Calculated properties

Crystal  Symmetry  Method  Volume per atom [Å³ per atom]
rock salt BaO  Fm-3m, no. 225  r2SCAN0  21.0